Computed values

iron antimonate (FeSbO4) in Cmmm, under uniaxial strain of +2.4% in the [010] direction by r²SCAN → largest normal-mode wavenumber at the simulation cell's Brillouin-zone center 741.6 cm⁻¹, highest spin moment of any atom 3.934 μ_B, E(ε) − E(0) 4.651 meV atom⁻¹, uniaxial stress σ (positive in tension) 5.379 GPa